Computed values

## amorphous SiO2 with 4.1 OH per nm², band of the symmetric C-H stretch of CH2 bonded to two C (one mode per cell) at the reacting site before the step O-H* + O-Ru(EtCp)* → (O)2Ru* + EtCpH (earlier: Ru(EtCp)(dmpd) binds at O-H and loses dmpd as Hdmpd; dmpd = 2,4-dimethylpentadienyl), 1.5 nm² cell
r2SCAN+rVV10 results
remark: not checked against measurements; one small patch, and a learned potential made the glass
infrared band strength per cell for out-of-plane polarisation: 4.6 km/mol